Calculated properties

aqueous [Hg(C2H3N3)(OH)(H2O)]⁺, T-shaped, singlet, ligand bound by 1 ring N, protonated at ring N; ligand, in any protonation state: 1,2,4-triazole; B3LYP-D4/C-PCM with no outer waters; bond length from Hg to the ligand's ring N 2.066 Å; bond length from Hg to hydroxide 1.996 Å; bond length from Hg to water 2.719 Å